Calculated properties

alpha-boron (R$\bar{3}$m), +3.6% shear strain between [1-100] and [0001] by PBE0@PBE => calculated E$_g$^dir 2.934 eV [measured: B (amorphous): smallest direct gap 1.38 eV (film, from spectral dependence of imaginary permittivity, optical constants)]
ZrSn$_2$PtSe$_8$, ultrathin sheet by PBE0@PBE => electron affinity 4.97 eV
B2 PdMg by r2SCAN meta-GGA => electronic DOS in a window of about ±0.2 eV centered on the Fermi energy 0.414 states/eV per atom, mean Fermi velocity ⟨v$_F$⟩ 6.728 10⁵ m/s
cubic barium stannate, +2% biaxial strain in the (111) plane, other dimensions held by GGA-PBEsol => mean NN distance 2.258 Å, minimum first-shell distance around Sn 2.089 Å, distance from tin to the furthest atom in its first coordination sphere 2.089 Å